Computed values

## La3ZnN (P4/mmm, tetragonal)
PET-OMat-S (machine-learned potential) results
isotropic shear modulus μ (Hill approximation): 30.16 GPa
Young's modulus (Voigt–Reuss–Hill average): 76.12 GPa
second-order elastic constant C11: 86.86 GPa
second-order elastic constant C12: 42.26 GPa
second-order elastic constant C13: 29.23 GPa
second-order elastic constant C33: 104.2 GPa

## ScRuZn2 (I4/mmm, tetragonal)
PET-OMAD-S (machine-learned potential) results
isotropic shear modulus μ (Hill approximation): 51.67 GPa
Young's modulus (Voigt–Reuss–Hill average): 137.1 GPa
second-order elastic constant C11: 170.7 GPa
second-order elastic constant C12: 125.3 GPa
second-order elastic constant C13: 103.3 GPa
second-order elastic constant C33: 182.8 GPa

## NaRhS2 (R-3m)
PET-MAD-S 1.6 (machine-learned potential) results
isotropic shear modulus μ (Hill approximation): 39.37 GPa
Young's modulus (Voigt–Reuss–Hill average): 99.94 GPa
second-order elastic constant C11: 158.0 GPa
second-order elastic constant C12: 50.95 GPa
second-order elastic constant C13: 43.84 GPa
second-order elastic constant C33: 86.70 GPa

## ZrTaAlC (P-3m1, trigonal)
PET-MAD-S 1.6 (machine-learned potential) results
isotropic shear modulus μ (Hill approximation): 104.7 GPa
Young's modulus (Voigt–Reuss–Hill average): 252.7 GPa
ΔE relative to P63mc: 30.12 meV per atom
ν_VRH: 0.207
polycrystalline longitudinal elastic wave velocity v_l: 5.875 km/s
v_t (polycrystal): 3.571 km/s

## Sc4GaN5 (I4/m)
PET-OMat-S (machine-learned potential) results
isotropic shear modulus μ (Hill approximation): 126.5 GPa
Young's modulus (Voigt–Reuss–Hill average): 311.0 GPa
second-order elastic constant C11: 342.3 GPa
second-order elastic constant C12: 123.0 GPa
second-order elastic constant C13: 112.5 GPa
second-order elastic constant C33: 341.4 GPa

## Al2B4N5As (R3, rhombohedral)
PET-OMAD-S (machine-learned potential) results
isotropic shear modulus μ (Hill approximation): 120.7 GPa
Young's modulus (Voigt–Reuss–Hill average): 301.8 GPa
second-order elastic constant C11: 463.8 GPa
second-order elastic constant C12: 132.5 GPa
second-order elastic constant C13: 79.81 GPa
second-order elastic constant C33: 335.4 GPa

## SrPtSi3 (I4mm)
PET-OMAD-S (machine-learned potential) results
isotropic shear modulus μ (Hill approximation): 48.36 GPa
Young's modulus (Voigt–Reuss–Hill average): 124.8 GPa
second-order elastic constant C11: 148.4 GPa
second-order elastic constant C12: 66.09 GPa
second-order elastic constant C13: 75.13 GPa
second-order elastic constant C33: 166.7 GPa

## K2HSI (P21/m, monoclinic)
PET-MAD-S 1.6 (machine-learned potential) results
isotropic shear modulus μ (Hill approximation): 7.29 GPa
Young's modulus (Voigt–Reuss–Hill average): 18.57 GPa
ν_VRH: 0.274
polycrystalline longitudinal elastic wave velocity v_l: 3.050 km/s
v_t (polycrystal): 1.703 km/s
Debye characteristic temperature from elastic data: 178.8 K

## TiIrRuGe (I-4m2, tetragonal)
PET-OMat-S (machine-learned potential) results
isotropic shear modulus μ (Hill approximation): 79.38 GPa
Young's modulus (Voigt–Reuss–Hill average): 212.7 GPa
second-order elastic constant C11: 295.1 GPa
second-order elastic constant C12: 194.7 GPa
second-order elastic constant C13: 175.5 GPa
second-order elastic constant C33: 306.3 GPa

## Sc3NiCu2 (Cmmm)
PET-OMat-S (machine-learned potential) results
isotropic shear modulus μ (Hill approximation): 35.95 GPa
Young's modulus (Voigt–Reuss–Hill average): 95.58 GPa
ν_VRH: 0.329
polycrystalline longitudinal elastic wave velocity v_l: 5.154 km/s
v_t (polycrystal): 2.601 km/s
Debye characteristic temperature from elastic data: 339.7 K

## In4PAsSb2 (R3m, rhombohedral)
PBEsol results
isotropic shear modulus μ (Hill approximation): 22.35 GPa
Young's modulus (Voigt–Reuss–Hill average): 58.30 GPa
second-order elastic constant C11: 82.36 GPa
second-order elastic constant C12: 35.91 GPa
second-order elastic constant C13: 29.39 GPa
second-order elastic constant C33: 92.37 GPa

## Mg2Hg2S3Se (P3m1, trigonal)
PBEsol results
isotropic shear modulus μ (Hill approximation): 15.39 GPa
Young's modulus (Voigt–Reuss–Hill average): 42.24 GPa
second-order elastic constant C11: 78.39 GPa
second-order elastic constant C12: 48.24 GPa
second-order elastic constant C13: 39.95 GPa